First-principles data

[r2SCAN] KNd2NbO6 [P21/c], (110) surface: surface energy = 0.9 J/m2
[r2SCAN] barium magnesium chromium sulfide Ba₁₇MgCr₁₂S₃₆ [P1, no. 1]: largest atomic moment = 2.80 μB, magnetisation = 0.00 T, lead of parallel spins over the best other order = -28 meV per magnetic atom
[r2SCAN] CaFe2O6 [P-31m]: largest atomic moment = 2.30 μB, magnetisation = 0.00 T, lead of parallel spins over the best other order = -81 meV per magnetic atom
[HSE06] Li₂SiS₃ [Cmc2₁, no. 36]: calculated band gap = 4.1 eV
[r2SCAN] HfTi₆Mn₂ intermetallic [C2/m, no. 12]: shear modulus = 62 GPa, Young's modulus = 161 GPa
[r2SCAN] BaAg₂Al₃ intermetallic [P6/mmm, no. 191]: density = 5.59 g/cm³, energy above competing phases = 31 meV/atom, cohesive energy = 3.35 eV/atom, states at Fermi level = 0.32 per eV per atom
[r2SCAN] lanthanum iridium phosphide La₅Ir₁₉P₁₂ [P6̄2m, no. 189]: bulk modulus = 217 GPa
[r2SCAN] yttrium hafnium oxide Y₂HfO₅ [Cmcm, no. 63]: energy of formation = -3.8 eV/atom